tetragonal Ta$_2$Ir$_2$GaSb (space group I$\bar{4}$2d), temp. 600 K | DFT (r2SCAN) | frequency at which the normalised accumulated lattice thermal conductivity reaches 50%: 66 cm^-1 | frequency at which the normalised accumulated lattice thermal conductivity reaches 90%: 134 cm^-1
monoclinic CuSi$_2$P$_3$ (space group Cc), temp. 300 K | DFT (r2SCAN) | frequency at which the normalised accumulated lattice thermal conductivity reaches 50%: 49 cm^-1 | frequency at which the normalised accumulated lattice thermal conductivity reaches 90%: 119 cm^-1
orthorhombic La$_2$TiO$_5$, temp. 300 K | DFT (r2SCAN) | frequency at which the normalised accumulated lattice thermal conductivity reaches 50%: 54 cm^-1 | frequency at which the normalised accumulated lattice thermal conductivity reaches 90%: 241 cm^-1
tetragonal DyBi$_2$O$_4$Cl (space group P4/mmm), temp. 300 K | DFT (r2SCAN) | frequency at which the normalised accumulated lattice thermal conductivity reaches 50%: 59 cm^-1 | frequency at which the normalised accumulated lattice thermal conductivity reaches 90%: 310 cm^-1
triclinic ZnIn$_2$SeS$_3$ (space group P1), temp. 300 K | r²SCAN+rVV10 | frequency at which the normalised accumulated lattice thermal conductivity reaches 50%: 37 cm^-1 | frequency at which the normalised accumulated lattice thermal conductivity reaches 90%: 67 cm^-1
monoclinic CrTi$_2$S$_6$ (space group C2/m), temp. 300 K | r²SCAN+rVV10 | frequency at which the normalised accumulated lattice thermal conductivity reaches 50%: 58 cm^-1 | frequency at which the normalised accumulated lattice thermal conductivity reaches 90%: 142 cm^-1
monoclinic NiP$_2$S$_6$ (space group C2), temp. 600 K | r²SCAN+rVV10 | frequency at which the normalised accumulated lattice thermal conductivity reaches 50%: 52 cm^-1 | frequency at which the normalised accumulated lattice thermal conductivity reaches 90%: 110 cm^-1
monoclinic K$_2$Sb$_4$O$_{11}$ (space group C2/m), temp. 300 K | DFT (r2SCAN) | frequency at which the normalised accumulated lattice thermal conductivity reaches 50%: 181 cm^-1 | frequency at which the normalised accumulated lattice thermal conductivity reaches 90%: 486 cm^-1
triclinic In$_4$Sn$_3$O$_{12}$ (space group P1), temp. 600 K | DFT (r2SCAN) | frequency at which the normalised accumulated lattice thermal conductivity reaches 50%: 47 cm^-1 | frequency at which the normalised accumulated lattice thermal conductivity reaches 90%: 181 cm^-1
tetragonal Sr$_2$Ca$_2$As$_2$O (space group I4/mmm), temp. 600 K | r²SCAN+rVV10 | frequency at which the normalised accumulated lattice thermal conductivity reaches 50%: 62 cm^-1 | frequency at which the normalised accumulated lattice thermal conductivity reaches 90%: 234 cm^-1
orthorhombic NiSeO$_3$ (space group Pnma), temp. 600 K | r²SCAN+U | frequency at which the normalised accumulated lattice thermal conductivity reaches 50%: 82 cm^-1 | frequency at which the normalised accumulated lattice thermal conductivity reaches 90%: 219 cm^-1
WMo3Se8 (space group P-6m2), at 600 K | r²SCAN+rVV10 | frequency at which the normalised accumulated lattice thermal conductivity reaches 50%: 69 cm^-1 | frequency at which the normalised accumulated lattice thermal conductivity reaches 90%: 123 cm^-1
tetragonal SiSe$_2$ (space group I$\bar{4}$2d), temp. 300 K | r²SCAN+rVV10 | frequency at which the normalised accumulated lattice thermal conductivity reaches 50%: 51 cm^-1 | frequency at which the normalised accumulated lattice thermal conductivity reaches 90%: 129 cm^-1
KSmP2S6 (space group P21), at 600 K | DFT (r2SCAN) | frequency at which the normalised accumulated lattice thermal conductivity reaches 50%: 30 cm^-1 | frequency at which the normalised accumulated lattice thermal conductivity reaches 90%: 58 cm^-1
trigonal LaRhTeO$_6$ (space group P$\bar{3}$1c), temp. 600 K | DFT (r2SCAN) | frequency at which the normalised accumulated lattice thermal conductivity reaches 50%: 74 cm^-1 | frequency at which the normalised accumulated lattice thermal conductivity reaches 90%: 277 cm^-1
Lu6IrO12 (space group R-3), at 600 K | DFT (r2SCAN) | frequency at which the normalised accumulated lattice thermal conductivity reaches 50%: 48 cm^-1 | frequency at which the normalised accumulated lattice thermal conductivity reaches 90%: 222 cm^-1
trigonal BaZnO$_2$ (space group P3$_1$21), temp. 300 K | DFT (r2SCAN) | frequency at which the normalised accumulated lattice thermal conductivity reaches 50%: 41 cm^-1 | frequency at which the normalised accumulated lattice thermal conductivity reaches 90%: 96 cm^-1
MnP-type PtGe, temp. 300 K | DFT (r2SCAN) | frequency at which the normalised accumulated lattice thermal conductivity reaches 50%: 45 cm^-1 | frequency at which the normalised accumulated lattice thermal conductivity reaches 90%: 101 cm^-1
Gd2Hf2O5S2 (space group I4/mmm), at 600 K | DFT (r2SCAN) | frequency at which the normalised accumulated lattice thermal conductivity reaches 50%: 58 cm^-1 | frequency at which the normalised accumulated lattice thermal conductivity reaches 90%: 235 cm^-1
monoclinic Sr$_7$Os$_4$O$_{19}$ (space group C2/m), temp. 300 K | DFT (r2SCAN) | frequency at which the normalised accumulated lattice thermal conductivity reaches 50%: 51 cm^-1 | frequency at which the normalised accumulated lattice thermal conductivity reaches 90%: 168 cm^-1
tetragonal Hf$_2$TiPt$_4$Sb$_4$ (space group I$\bar{4}$2m), temp. 600 K | DFT (r2SCAN) | frequency at which the normalised accumulated lattice thermal conductivity reaches 50%: 42 cm^-1 | frequency at which the normalised accumulated lattice thermal conductivity reaches 90%: 90 cm^-1
Li4Ca2MgSi2N6 (space group C2/m), at 300 K | DFT (r2SCAN) | frequency at which the normalised accumulated lattice thermal conductivity reaches 50%: 123 cm^-1 | frequency at which the normalised accumulated lattice thermal conductivity reaches 90%: 281 cm^-1
monoclinic NiMnSc$_2$O$_6$ (space group P2$_1$/c), temp. 300 K | r²SCAN+U | frequency at which the normalised accumulated lattice thermal conductivity reaches 50%: 80 cm^-1 | frequency at which the normalised accumulated lattice thermal conductivity reaches 90%: 289 cm^-1
monoclinic La$_2$PN (space group P2/c), temp. 300 K | DFT (r2SCAN) | frequency at which the normalised accumulated lattice thermal conductivity reaches 50%: 38 cm^-1 | frequency at which the normalised accumulated lattice thermal conductivity reaches 90%: 121 cm^-1